PtCuAl (space group P3m1) by DFT-r2SCAN -> resistivity at 300 K 9.0 μΩ cm